According to DFT-PBEsol, Mg$_{4}$CuGaO$_{6}$ (P2/m) (at 8 gigapascals) has a volume of 9.1 Å³ per atom.
According to PET-OMat-S (machine-learned potential), Mo$_{5}$Ge$_{3}$ (P6$_{3}$/mcm) has a volume of 15.4 Å³ per atom.
According to PET-OMat-S (machine-learned potential), LiNaClBr (R3m) (biaxial ε$_{∥}$ = -3%, (0001) plane) has a volume of 21.1 Å³ per atom.
At the DFT-PBEsol level, an atomically thin sheet of hafnium disulfide (using the TiS$_{2}$ cell parameters) shows a work function of 5.57 eV.